First-principles data

## gas-phase DEA channel Ir(C2H4)2 + e⁻ → Ir(C2H4)⁻ + C2H4
r²SCAN-D4//ωB97X-D3(BJ) results
remark: not checked against measurements; a ground state's spin is unsure
thermochemical reaction threshold ΔE(0 K): 1.70 eV

## IrBr2⁺ formation from gas-phase IrClBr2 (e⁻ + IrClBr2 → IrBr2⁺ + Cl + 2e⁻)
r²SCAN-D4//ωB97X-D3(BJ) results
remark: not checked against measurements; a ground state's spin is unsure
thermochemical reaction threshold ΔE(0 K): 12.18 eV